Calculated properties

Within PBEsol ΔSCF on r2SCAN+rVV10 geometries, a C atom (bonded to H and 2 C; one of 2 alike) of intact adsorbed Pt(MeCp)Me3 on clean NiSi(010) (Pnma setting, b the shortest axis) (surface concentration Γ = 0.89 nm⁻²) (remark: not checked against measurements; the thin slab distorts; the surface is metastable, as it has a lower form; partly dissociated, with a bond stretched by over 18%; at best metastable, as a reacted form is lower) is found to have a core-level C 1s binding-energy shift (relative to C bonded to H, 2 C and Pt in gaseous Pt(MeCp)Me3, C-C 1.43 Å, C-Pt 2.33 Å, after adding the adsorbate-free surface's work function) of -1.38 eV.
Within PBEsol ΔSCF on r2SCAN+rVV10 geometries, a C atom (in C9H23HfN3; bonded to 3 H and N; C-N 1.46 Å) of the adsorbed product of the step O-Hf(NEtMe)3* + H → O-Hf(NEtMe)2(NMeCHMe)* + H2 (earlier: Hf(NEtMe)4 binds at O-H and loses NEtMe as HNEtMe) on α-cristobalite SiO2(101) with 4.9 single silanols per nm² (coverage 0.61 per nm²) (remark: not checked against measurements; the product may have lower forms) is found to have a core-level C 1s binding-energy shift relative to C bonded to 3 H and N in gaseous Hf(NEtMe)4, a mean over 4 such atoms of 0.42 eV.
A C atom (bonded to O and 2 C; one of 2 alike) of intact adsorbed acetylacetone (enol) on bare anatase TiO2(101) (coverage 0.86 per nm²) was studied in PBEsol ΔSCF on r2SCAN+rVV10 geometries (remark: not checked against measurements; less sure, as electrons probably drifted into a level that the hole pulls down), where its C 1s XPS binding-energy shift w.r.t. C bonded to O and 2 C in gas-phase 2,4-pentanedione (Hacac), bond lengths C-O 1.25 Å and C-C 1.43 to 1.50 Å equals 0.18 eV.
A C atom (bonded to 2 H and 2 C) of intact adsorbed CpH on clean (110) surface of molybdenum (surface concentration Γ = 0.89 nm⁻²) was studied in r2SCAN ΔSCF on r2SCAN+rVV10 geometries (remark: not checked against measurements), where its core-level C 1s binding-energy shift (relative to C bonded to 2 H and 2 C in gaseous CpH, after adding the adsorbate-free surface's work function) equals -1.41 eV, its initial-state part of the C 1s shift (relative to C bonded to 2 H and 2 C in gaseous CpH, after adding the adsorbate-free surface's work function) equals 1.50 eV and its final-state (screening) part of the C 1s shift (relative to C bonded to 2 H and 2 C in gaseous CpH, after adding the adsorbate-free surface's work function) equals -2.91 eV.
Within HSE06 ΔSCF on r2SCAN+rVV10 geometries, a C atom (in C4H12GaN2; bonded to 3 H and N; C-N 1.44 Å; one of 2 alike) of the adsorbed product of the step O-H* + Ga(NMe2)3 → O-Ga(NMe2)2* + HNMe2 on hydroxylated wurtzite ZnO(0001) surface with 5.6 OH per nm² in bridge sites (surface concentration Γ = 0.92 nm⁻²) (remark: not checked against measurements; the slab has an unscreened polarization field; the product may have lower forms) is found to have a core-level C 1s binding-energy shift (relative to C bonded to 3 H and N in gaseous Ga(NMe2)3) of -2.59 eV.
Within HSE06 ΔSCF, a C atom (bonded to 1 F at 1.43 Å and 3 Si at 1.90 to 1.96 Å; bonded to the added F; 0.9 Å into the 4H-SiC from the interface at the C face (000-1) of 4H-SiC) at a C dangling bond (backed by three Si) with added F (charge 0; 0.2 Å into the 4H-SiC from the interface at the C face (000-1) of 4H-SiC) in a stack of nitrided SiO2 on the polar faces of 4H-SiC (remark: atoms' shifts narrowly missed their lab check; one small model of the interface) is found to have a C 1s XPS chemical shift from the mean binding energy in the defect-free 4H-SiC interior of 2.55 eV.
Within HSE06 ΔSCF on r2SCAN+rVV10 geometries, a C atom (in C2H5Zn; bonded to 3 H and C) of the adsorbed product of the step O-H* + ZnEt2 → O-ZnEt* + C2H6 on non-crystalline HfO₂ carrying 6.7 OH per nm² of surface (surface concentration Γ = 0.84 nm⁻²) (remark: not checked against measurements; one small patch, and a learned potential made the glass; the product may have lower forms) is found to have a carbon 1s binding-energy shift relative to gas-phase Zn(C2H5)2 C bonded to 3 H and C of -1.30 eV.
A C atom (in C2H5; bonded to 2 H and C, and to Ge of the surface; one of 2 alike) of the adsorbed product of the step ZnEt* → Zn* + Et* (earlier: ZnEt2 dissociates at its bond to Et) on adsorbate-free Ge(100) with buckled Ge-Ge dimers in a p(2×2) arrangement (surface concentration Γ = 0.78 nm⁻²) was studied in r2SCAN ΔSCF on r2SCAN+rVV10 geometries (remark: not checked against measurements; the product may have lower forms), where its carbon 1s binding-energy shift relative to gas-phase Zn(C2H5)2 C bonded to 3 H and C equals -1.65 eV, its initial-state part of the C 1s shift (relative to C bonded to 3 H and C in gaseous ZnEt2) equals 1.01 eV and its ΔBE_fs of C 1s referenced to C bonded to 3 H and C in gaseous ZnEt2 equals -2.66 eV.